Calculated properties

DFT-r2SCAN run on Sr2CuO2Cl2 (SCOC) (I4/mmm, tetragonal) finished: magnetization M = 0.0 μB per atom
r2SCAN+rVV10 run on Mn3Rh4As (R-3m) finished: magnetization M = 1.8 μB per atom
DFT-r2SCAN run on PrZn3As3 (P63/mmc) (remark: 4f moments left out) finished: magnetization M = 0.0 μB per atom
r2SCAN+rVV10 run on Y2Pd3Te3 (Cc, monoclinic) finished: magnetization M = 0.0 μB per atom
DFT-r2SCAN run on KMn4AsS3 (I4mm, tetragonal) finished: magnetization M = 0.0 μB per atom
DFT-r2SCAN run on LaIn2 (P6/mmm, hexagonal) finished: magnetization M = 0.0 μB per atom
DFT-r2SCAN run on BaTlPb2 (P4/mmm) finished: magnetization M = 0.0 μB per atom
optB86b-vdW run on YBiPoSe2 (P63mc, hexagonal) finished: magnetization M = 0.0 μB per atom
DFT-r2SCAN run on Tb8CoGa3 (P63mc, hexagonal) (remark: 4f moments left out; the magnetic order is undecided) finished: magnetization M = 0.0 μB per atom
HSEsol run on AcCuMgS3 (Cmcm) finished: magnetization M = 0.0 μB per atom
r2SCAN+rVV10 run on NaOs2P2 (I4/mmm) finished: magnetization M = 0.0 μB per atom
DFT-r2SCAN run on La2AlSi2 (Immm, orthorhombic) finished: magnetization M = 0.0 μB per atom
DFT-r2SCAN run on Zr6CoAs2 (P-62m, hexagonal) finished: magnetization M = 0.0 μB per atom
r2SCAN+U+rVV10 run on KMoCl3 (C2/m, monoclinic) finished: magnetization M = 0.0 μB per atom
r2SCAN+rVV10 run on Ni(NH3)2I2 (Cm) finished: magnetization M = 0.0 μB per atom
DFT-PBE run on ZrPdSn (F-43m) finished: magnetization M = 0.0 μB per atom